First-principles data

Task: estimate the BEEF-vdW result for SrPtSeO6 in P312, no. 149 (remark: without LO-TO splitting).
Answer: maximum zone-center phonon frequency (no LO-TO splitting) 661 cm-1

Task: estimate the PBEsol result for beta-Nb2C in P-31m (remark: without LO-TO splitting).
Answer: maximum zone-center phonon frequency (no LO-TO splitting) 663 cm-1

Q: What does r2SCAN give for Ca4MgS5 in Immm, no. 71?
A: The atomic volume is 22.0 Å3/atom.

Task: estimate the r2SCAN result for HfMoSn2S8 in C2/m, no. 12.
Answer: unit-cell parameter a 12.61 Å, b lattice parameter 7.420 Å, unit-cell edge length c 7.088 Å, D_calc 4.600 g/cm^3, mean NN distance 2.485 Å and β (conventional cell) 123.2 degrees

Task: estimate the r2SCAN result for AgLaY in Cmcm, no. 63.
Answer: bulk resistivity at room temperature 73.5 μΩ cm

Task: estimate the PBEsol result for CdPb3S4 in R3m (at 0.5 GPa).
Answer: atomic volume 30.6 Å3/atom

Q: What does r2SCAN give for AlB2-type scandium diboride (+0.8% biaxial strain in the (0001) plane)?
A: The lowest Γ-point phonon frequency excluding acoustic modes (imaginary reported as negative) is 412.5 cm-1.

Q: What does BLYP give for Hf2InS in R3m?
A: The atomic volume is 21.2 Å3/atom.

Q: What does HSE06 give for FePt2Ni in P4/mmm, no. 123 (+1% biaxial strain in the (001) plane)?
A: The calculated band gap Eg is 0.00 eV.

Q: What does r2SCAN give for Pt3Cd2 in P-3m1, no. 164?
A: The calculated band gap Eg is 0.00 eV.

Q: What does LDA give for Cs3Li3As2 in R-3m, no. 166?
A: The formation enthalpy is -0.55 eV per atom.

Q: What does rMS-RPBEl give for HfPdAgZn in F-43m?
A: The N(E) within ~0.2 eV of EF is 0.589 states/eV per atom and the avg. Fermi velocity vF is 4.901 10⁵ m/s.

Task: estimate the PBEsol result for Cd2HgSe3 in Imm2, no. 44 (remark: without LO-TO splitting).
Answer: maximum zone-center phonon frequency (no LO-TO splitting) 191 cm-1

Task: estimate the vdW-DF3-opt2 result for In2Al3P5 in I-4m2 (at 3 GPa).
Answer: atomic volume 21.8 Å3/atom

Task: estimate the MACE-MPA-0 (machine-learned potential) result for MnRh2Ga in Fm-3m, no. 225 (remark: without LO-TO splitting).
Answer: maximum zone-center phonon frequency (no LO-TO splitting) 208 cm-1

Task: estimate the HSE06 result for NbPtCu in P-6m2, no. 187 (remark: without LO-TO splitting).
Answer: maximum zone-center phonon frequency (no LO-TO splitting) 244 cm-1